Computed values

Within LDA on PBEsol geometries, S randomly substituted for Al in aluminum (No. 225) (N_defects/N_sites = 2.9/100) (remark: many defects may have changed form on relaxing) is found to have a density of states at the Fermi level of 0.39 states/(eV atom).

A freestanding NW (wire axis ∥ [100], D = 1.34 nm) of Os2Al3 (No. 139) (32 atoms per unit cell, composition Al19Os13) was studied in PBEsol + non-self-consistent spin-orbit coupling on rescaled r2SCAN geometries (remark: functionals differ widely on its moments; its moments gain little, and may vanish with more k-points), where its density of states at the Fermi level equals 0.564 states/(eV atom).

Within PBEsol, Zn randomly substituted for Ta in tantalum metal (No. 229) (N_defects/N_sites = 6.0/100) is found to have a density of states at the Fermi level of 1.1 states/(eV atom).

Within r2SCAN on PBEsol geometries, Ti randomly substituted for Al in copper dialuminide (No. 140) (4% of Al sites, equivalent to 2.9 per 100 total lattice sites) is found to have a density of states at the Fermi level of 0.33 states/(eV atom).

A freestanding NW (wire axis ∥ [2-1-10], D = 1.16 nm) of Cu2Al3 (No. 164) (30 atoms per unit cell, composition Al18Cu12) was studied in r2SCAN (remark: magnetic here, unlike the bulk, perhaps spuriously; functionals differ widely on its moments; another spin state competes), where its density of states at the Fermi level equals 0.325 states/(eV atom).

Within PBEsol + non-self-consistent spin-orbit coupling on rescaled r2SCAN geometries, an isolated 0.44 nm thick (100) slab of osmium monosilicide (No. 221) (3-atomic-layer slab with two Si-terminated surfaces) is found to have a density of states at the Fermi level of 0.421 states/(eV atom).

Within PBEsol, randomly placed Zr atoms on Si sites in NiSi (Pnma) (12.0 per 100 lattice sites, or 24% of the Si sites) (remark: the lattice partly rebuilt itself on relaxing; a cell changed shape, which a film might not allow; not fully relaxed) is found to have a density of states at the Fermi level of 0.46 states/(eV atom).

Within LDA on PBEsol geometries, Nb randomly substituted for Al in ruthenium aluminide (No. 221) (24% of Al sites, equivalent to 11.8 per 100 total lattice sites) is found to have a density of states at the Fermi level of 0.56 states/(eV atom).

Ni randomly substituted for Al in trinickel aluminide (No. 221) (2.9 per 100 lattice sites, i.e. 12% of the Al sublattice, ferromagnetic initialization) was studied in PBEsol (remark: any ferromagnetism of this host is weak, and may not be real), where its density of states at the Fermi level equals 0.99 states/(eV atom).

Ag randomly substituted for Al in scandium trialuminide (No. 221) (4% of Al sites, equivalent to 2.9 per 100 total lattice sites) was studied in PBEsol, where its density of states at the Fermi level equals 0.32 states/(eV atom).

Within RPBE on rescaled r2SCAN geometries, an isolated 0.23 nm thick (112) slab of Al3Hf (No. 139) (TiAl3-type (D0₂₂) structure, thickness 1 atomic plane) (remark: the relaxation wasn't fully converged; functionals differ widely on its moments) is found to have a density of states at the Fermi level of 1.02 states/(eV atom).

An isolated 0.45 nm thick (100) slab of tantalum monocarbide (No. 225) (number of atomic layers N = 2) was studied in r2SCAN, where its density of states at the Fermi level equals 0.363 states/(eV atom).